Benchmark for rhombohedral SmOF

Lattice constant a: calculated: PBEsol 3.872 Å | expt.: 3.907 Å (rhombohedral, hexagonal axes)
Lattice constant c: calculated: PBEsol 19.24 Å | expt.: 19.451 Å (rhombohedral)